Simulation summary

Task: estimate the GGA-PBEsol result for the tetragonal NbTaN (100) surface (P4/nmm, no. 129) (6.2-Å-thick slab).
Answer: mean distance to the closest neighbouring atom 2.096 Å, slab thickness d between the centres of the outermost atoms 4.844 Å and smallest interatomic separation 2.009 Å

Q: What does GGA-PBE give for the orthorhombic CuNi2Ir (110) surface (Pmmm, no. 47) (8.5-Å-thick slab)?
A: The mean distance to the closest neighbouring atom is 2.544 Å, the slab thickness d between the centres of the outermost atoms is 6.479 Å and the smallest interatomic separation is 2.522 Å.

Q: What does GGA-PBEsol give for a (110)-oriented slab of FeTi (around 12 angstroms thick, outermost iron swapped out for ruthenium)?
A: The mean distance to the closest neighbouring atom is 2.518 Å, the geometric thickness (center to center of the outermost atoms) is 10.56 Å and the first-neighbor distance from a substitutional site to the film's host atoms is 2.509 Å.

Task: estimate the GGA-PBE result for the (100) surface of PdNiGeSi (Pmn21) (7.0 Å film).
Answer: mean distance to the closest neighbouring atom 2.340 Å, slab thickness d between the centres of the outermost atoms 5.129 Å and smallest interatomic separation 2.270 Å

Task: estimate the GGA-PBE result for the monoclinic Ni2BaAs2 (001) surface (C2/m, no. 12) (11.9-Å-thick slab).
Answer: mean distance to the closest neighbouring atom 2.516 Å, slab thickness d between the centres of the outermost atoms 10.81 Å and smallest interatomic separation 2.282 Å

Task: estimate the PBE+D3(BJ) result for a freestanding sheet of trigonal ZrHf2Se6 (P-31m, no. 162) (number of layers: 3).
Answer: mean distance to the closest neighbouring atom 2.673 Å, geometric thickness (center to center of the outermost atoms) 15.34 Å and mean interlayer d-spacing 6.079 Å

Task: estimate the GGA-PBEsol result for the (100) surface of AgCuS (Cmcm) (5.8 Å film).
Answer: mean distance to the closest neighbouring atom 2.254 Å, slab thickness d between the centres of the outermost atoms 4.469 Å and smallest interatomic separation 2.140 Å

Task: estimate the GGA-PBEsol result for a freestanding sheet of Bi6Te6Se2S.
Answer: mean distance to the closest neighbouring atom 3.024 Å, geometric thickness (center to center of the outermost atoms) 7.139 Å, lattice constant a 7.360 Å, Se–neighbour distance averaged over the 6 closest atoms 3.058 Å and S–neighbour distance averaged over the 6 closest atoms 3.014 Å

Q: What does GGA-PBE give for the orthorhombic NiIrSi2 (010) surface (Pmc21, no. 26) (17.9-Å-thick slab)?
A: The mean distance to the closest neighbouring atom is 2.335 Å, the slab thickness d between the centres of the outermost atoms is 16.79 Å and the smallest interatomic separation is 2.312 Å.

Q: What does GGA-PBEsol give for the tetragonal gallium bismuthide (001) surface (P4/nmm, no. 129) (9.4-Å-thick slab)?
A: The mean distance to the closest neighbouring atom is 2.887 Å, the slab thickness d between the centres of the outermost atoms is 8.075 Å and the smallest interatomic separation is 2.861 Å.

Task: estimate the r²SCAN result for the orthorhombic Ga2ZrScGe2 (010) surface (Amm2, no. 38) (7.7-Å-thick slab).
Answer: mean distance to the closest neighbouring atom 2.735 Å, slab thickness d between the centres of the outermost atoms 6.751 Å and smallest interatomic separation 2.552 Å

Q: What does GGA-PBE give for the hexagonal GaInSc4 (11-20) surface (P-6m2, no. 187) (7.4-Å-thick slab)?
A: The mean distance to the closest neighbouring atom is 2.931 Å, the slab thickness d between the centres of the outermost atoms is 5.249 Å and the smallest interatomic separation is 2.758 Å.

Q: What does GGA-PBE give for the rutile-type iridium oxide (001) surface (6.4-Å-thick slab)?
A: The mean distance to the closest neighbouring atom is 1.925 Å, the slab thickness d between the centres of the outermost atoms is 4.865 Å and the smallest interatomic separation is 1.899 Å.

Task: estimate the PBE+D3(BJ) result for a freestanding sheet of rhombohedral BiSbSe3 (R3m, no. 160) (1-layer-thick film).
Answer: mean distance to the closest neighbouring atom 2.860 Å, geometric thickness (center to center of the outermost atoms) 6.976 Å and lattice constant a 4.063 Å

Q: What does PBE+D3(BJ) give for a freestanding sheet of O1-nickel dioxide (P-3m1, no. 164) (number of layers: 3)?
A: The mean distance to the closest neighbouring atom is 1.881 Å, the geometric thickness (center to center of the outermost atoms) is 10.80 Å and the mean interlayer d-spacing is 4.454 Å.

Task: estimate the GGA-PBEsol result for the tetragonal PdRh (110) surface (P4/mmm, no. 123) (11.5-Å-thick slab).
Answer: mean distance to the closest neighbouring atom 2.660 Å, slab thickness d between the centres of the outermost atoms 9.623 Å and smallest interatomic separation 2.618 Å

Q: What does GGA-PBE give for the (010) surface of HfZrO4 (Pmmn) (3.6 Å film)?
A: The mean distance to the closest neighbouring atom is 1.989 Å, the slab thickness d between the centres of the outermost atoms is 1.907 Å and the smallest interatomic separation is 1.981 Å.

Q: What does GGA-PBEsol give for the (11-20) surface of GeSi3C3Sn (R3m) (6.7 Å film)?
A: The mean distance to the closest neighbouring atom is 1.937 Å, the slab thickness d between the centres of the outermost atoms is 6.997 Å and the smallest interatomic separation is 1.780 Å.

Q: What does GGA-PBE give for the orthorhombic ZnMgO2 (010) surface (Pmc21, no. 26) (17.0-Å-thick slab)?
A: The mean distance to the closest neighbouring atom is 1.957 Å, the slab thickness d between the centres of the outermost atoms is 15.03 Å and the smallest interatomic separation is 1.856 Å.

Task: estimate the GGA-PBE result for a (001)-oriented slab of titanium carbide (around 9 angstroms thick, outermost titanium swapped out for molybdenum).
Answer: mean distance to the closest neighbouring atom 2.065 Å, geometric thickness (center to center of the outermost atoms) 6.576 Å and first-neighbor distance from a substitutional site to the film's host atoms 1.977 Å

Task: estimate the GGA-PBE result for the (100) surface of Mg2SnSiN4 (I-4) (4.7 Å film).
Answer: mean distance to the closest neighbouring atom 1.904 Å, slab thickness d between the centres of the outermost atoms 2.545 Å and smallest interatomic separation 1.751 Å

Q: What does GGA-PBE give for the tetragonal IrLaGe3 (100) surface (I4mm, no. 107) (6.7-Å-thick slab)?
A: The mean distance to the closest neighbouring atom is 2.595 Å, the slab thickness d between the centres of the outermost atoms is 4.739 Å and the smallest interatomic separation is 2.391 Å.

Q: What does GGA-PBE give for the (010) surface of CoFe (Cmmm) (4.0 Å film)?
A: The mean distance to the closest neighbouring atom is 2.392 Å, the slab thickness d between the centres of the outermost atoms is 2.062 Å and the smallest interatomic separation is 2.330 Å.

Task: estimate the r2SCAN+D3(BJ) result for a freestanding sheet of monoclinic ZnCdCl2Br2 (Cm, no. 8) (1-layer-thick film).
Answer: mean distance to the closest neighbouring atom 2.556 Å, geometric thickness (center to center of the outermost atoms) 3.120 Å, lattice constant a 3.770 Å and unit cell dimension b 6.554 Å